Calculated properties

crystal; symmetry; system; theory; result
CoNi3Al2; Pmmm; spins parallel; AM05; largest on-site spin moment 1.469 μB
orthorhombic Al₂CrTeO₈; Cmmm, orthorhombic; -; r²SCAN; largest on-site spin moment 2.138 μB
terbium gallium garnet (Tb₃Ga₅O₁₂); -; -; PBEsol+SOC; "largest on-site spin moment 5.753 μB; magnitude of the largest atomic orbital magnetic moment 1.608 μB"
monoclinic copper(II) hexafluorozirconate; P2/c, monoclinic; -; HSE06; largest on-site spin moment 0.875 μB